* RaTe2 (C2/c, No. 15): r²SCAN formation energy -1.34 eV/atom
* Ca3NF3 (Pm-3m, No. 221): LDA formation energy -3.11 eV/atom
* Ga3Al3N2As4 (P3m1, No. 156): LDA (remark: doubtful: it includes the strain energy of another functional's geometry) formation energy -0.27 eV/atom
* Pd2PtAu (P4/mmm, No. 123): SevenNet-0 (machine-learned potential) formation energy -0.04 eV/atom
* BaSrPt2Ga2 (P-3m1, No. 164): LDA (remark: doubtful: it relaxed to a cell whose proportions differ from the given one's by over 8%) formation energy -0.81 eV/atom
* Cu2AlGaTe4 (I-4, No. 82): r2SCAN-L formation energy -0.37 eV/atom
* VPd5Zn (P4/mmm, No. 123): HSE06 formation energy -0.34 eV/atom
* BaCaOS (P63mc, No. 186): BEEF-vdW formation energy -2.49 eV/atom